Calculated properties

Crystal, Symmetry, Case, Functional, Remark, Result, expt.
(11-20) α-germanium telluride surface, #160, 8.3 Å slab, DFT-LDA, -, ionization potential 4.72 eV, -
(110) CsCl-type thallium iodide surface, -, 8.9 Å slab, r²SCAN, -, ionization potential 5.67 eV, TlI (Cmcm): ionisation energy = 5.6 eV (photoelectric emission)
(001) rocksalt tantalum carbide surface, -, 4.4 Å slab, GGA-PBE, doubtful: it includes the strain energy of another functional's geometry, surface energy 1.70 J/m², TaC (phase not stated): mean surface energy = 1.29 J/m² (1373 K)
alpha-TiNBr, Pmmn, "sheet, 2 layers", DFT-LDA, -, cleavage energy 0.15 J/m², -
trigonal CsO8P2Sb, #147, "neutral P vacancy, 36-atom host supercell", GGA-PBEsol, -, theoretical gap between filled and empty levels 0.928 eV, -
L10 CoPt, P4/mmm, "(110) surface, 9.4 Å film", MEAM (force field), -, surface energy 2.38 J/m², -
(101) tetragonal As2BaCo2 surface, #139, 7.4 Å slab, GGA-PBEsol, -, work function 3.86 eV, -
Au3CuIn2, P4mm, -, GGA-PBEsol, -, density of states within about 0.4 eV of the Fermi level 0.304 states/eV per atom, -